First-principles data

HfO4Ti in P21212 by DD-RSH-CAM with spin-orbit coupling → calculated Eg^dir − Eg (DD-RSH-CAM) 0.00 eV